Task: estimate the EAM (force field) result for a (111) slab of NiAg3 (Pm-3m) (11.3 Å film).
Answer: surface formation energy 1.01 J/m2

Task: estimate the SCAN result for Mg12As6BiP (R-3m) (remark: doubtful: so small a gap may close between the k-points).
Answer: theoretical E_gap 0.04 eV

Q: What does PET-MAD-S 1.6 (machine-learned potential) give for a (11-20) slab of Cu2PBr (R3m) (5.5 Å film) (remark: doubtful: the cells may differ in a second way, such as a distortion that only some of them made, so their differences needn't come from the stated change)?
A: The surface formation energy is 0.04 J/m2.

Task: estimate the PBEsol result for MgCdZnO3 (C2/m).
Answer: mean interatomic distance between magnesium and its 6 nearest neighbouring atoms 2.164 angstrom and mean interatomic distance between cadmium and its 6 nearest neighbouring atoms 2.295 angstrom

Q: What does PBE give for a (11-20) slab of NbSiC2 (P3m1) (6.4 Å film)?
A: The workfunction is 3.97 eV.

Q: What does PBE give for a (110) slab of zinc-blende CdTe (6.8 Å film)?
A: The surface formation energy is 0.22 J/m2.

Q: What does RPBE+D3 give for face-centered cubic Al?
A: The electronic DOS in a window of about ±0.2 eV centered on the Fermi energy is 0.387 states/eV per atom and the average Fermi velocity is 14.81 10⁵ m/s.

Q: What does PET-OMat-S (machine-learned potential) give for YScAlN3 (C2/c) (remark: doubtful: the cell and its end members may not have kept one structure)?
A: The ΔH_mix relative to Sc2AlN3 (Immm) and Y2AlN3 (Immm) is 31.13 meV/atom.

Q: What does PBEsol give for a neutral Te vacancy (site 4 of 5) in Hg4ZnTe5 (Cm) (30-atom cell)?
A: The theoretical occupied-unoccupied gap is 0.000 eV.

Task: estimate the r2SCAN result for InAlO3 (C2/m).
Answer: theoretical E_gap 3.24 eV

Q: What does PBEsol give for a (100) slab of Ti2NbN3 (C2/m) (6.5 Å film)?
A: The electronic DOS in a window of about ±0.2 eV centered on the Fermi energy is 0.424 states/eV per atom.

Task: estimate the PBEsol result for a thin film exposing the (111) face of CoSi2 (about 9 Å thick, with V for the outermost Si) (remark: doubtful).
Answer: electronic DOS in a window of about ±0.2 eV centered on the Fermi energy 0.505 states/eV per atom